Simulation summary

Calculations on RhNiGe (F-43m, No. 216) with DFT-PBEsol yield a bulk modulus of 189 GPa.
Calculations on a neutral interstitial fluorine atom in ordered Hf0.5Zr0.25Ti0.25O2 (P-42m, No. 111) (calculated in a cell of 24 atoms) with MS0 yield a net spin moment of the cell of 1 μB and a largest spin moment on one atom of 0.107 μB.
Calculations on Sc2LiAlGa (Pmc21, No. 26) with DFT-r2SCAN yield a density of 3.261 g/cm³, a mean distance to the nearest neighbour of 2.720 Å, a lattice constant a of 4.184 Å, a lattice constant b of 6.870 Å, a lattice constant c of 6.858 Å and a mean distance from Ga to its 9 nearest neighbours of 2.810 Å.
Calculations on Hf2MoO6 (C2/m, No. 12) with DFT-r2SCAN yield a largest spin moment on one atom of 1.762 μB.
With DFT-PBEsol, we obtain for a (11-20)-oriented AuAg4In surface (P3m1, No. 156) (film 7.4 angstroms in thickness) a density of states within about 0.2 eV of the Fermi level of 0.325 states/eV per atom.
With DFT-PBEsol, we obtain for a (100)-oriented Nb6NiCu surface (I4/mmm, No. 139) (film 4.6 angstroms in thickness) (remark: doubtful) a density of states within about 0.2 eV of the Fermi level of 1.021 states/eV per atom.
With vdW-DF3-opt1, we obtain for TcP3 (Pnma, No. 62) a theoretical band gap of 0.4 eV.
With DFT-PBEsol, we obtain for a phosphorus dopant on a sulfur site (site 6 of 8) in ordered Cd0.125Zn0.875S (Pm, No. 6) (1 out of 16) (remark: doubtful) a net spin moment of the cell of 0.333 μB and a largest spin moment on one atom of 0.099 μB.
Calculations on a neutral gold-site vacancy (site 3 of 3) in Sr2MgAu4Ge3 (P-4m2, No. 115) (calculated in a cell of 30 atoms) with DFT-HSE06 yield a density of states within about 0.4 eV of the Fermi level of 0.353 states/eV per atom.
Calculations on YCu2Ga2 (P4/nmm, No. 129) with r2SCAN+SOC yield a density of states within about 0.2 eV of the Fermi level of 0.440 states/eV per atom.
With r2SCAN+D3(BJ)+SOC, we obtain for a (110)-oriented Pd4AuSn surface (C2/m, No. 12) (film 3.6 angstroms in thickness) a work function of 4.6 eV.
Calculations on Rb2TlAs (Amm2, No. 38) with M06 yield a theoretical band gap of 1.2 eV.
Calculations on Zr2TaWC4 (P2/m, No. 10) with DFT-r2SCAN yield a lattice constant a of 5.549 Å, a lattice constant b of 3.205 Å and a lattice constant c of 5.589 Å.
With DFT-HSE06, we obtain for a lead dopant on a cobalt site in PtCoO2 delafossite (1 out of 7) a density of states within about 0.4 eV of the Fermi level of 0.185 states/eV per atom.
With DFT-HSE06, we obtain for a (101)-oriented Hf2Cu2Ga surface (P4/mbm, No. 127) (film 13.2 angstroms in thickness) a work function of 3.6 eV.
With SOGGA, we obtain for a (10-11)-oriented LiCo6Ge6 surface (P6/mmm, No. 191) (film 11.2 angstroms in thickness) a density of states within about 0.2 eV of the Fermi level of 0.703 states/eV per atom.
With DFT-HSE06, we obtain for a neutral iron-site vacancy (4-fold site) in MgCr3Fe2O8 (R3m, No. 160) (calculated in a cell of 28 atoms) (remark: doubtful: the run may have ended in a false, metastable or unconverged electronic or spin state) a net spin moment of the cell of 20 μB.
Calculations on the (100) surface of ScInZnSe3 (P21/m) (14.6 Å film) with DFT-PBEsol yield an electron affinity of 4.0 eV.
With DFT-r2SCAN, we obtain for In3GaAl2P6 (Pm, No. 6) a lattice constant a of 5.679 Å, a lattice constant b of 4.010 Å and a lattice constant c of 12.06 Å.
Calculations on an antimony dopant on a tin site in In2SnTeO8 (Cmmm, No. 65) (1 out of 4) with PET-OMat-S (machine-learned potential) yield a substitution energy of 0.6 eV.
With rev-vdW-DF2, we obtain for a (010)-oriented TaW2B4 surface (Immm, No. 71) (film 8.0 angstroms in thickness) a density of states within about 0.2 eV of the Fermi level of 0.475 states/eV per atom.
Calculations on a (11-20)-oriented NaFeO6I surface (P312, No. 149) (film 7.5 angstroms in thickness) with r2SCAN+rVV10 yield an electron affinity of 6.5 eV.
Calculations on TaMo (P4mm, No. 99) with DFT-r2SCAN yield a density of states within about 0.4 eV of the Fermi level of 0.672 states/eV per atom.
Calculations on a titanium dopant on a calcium site (next to 12 Au and 2 Ca) in Ca2Au3Bi (P6/mmm, No. 191) (1 out of 12) with DFT (LDA) yield a spin polarisation near the Fermi level of 4.18 % and a largest spin moment on one atom of 0.380 μB.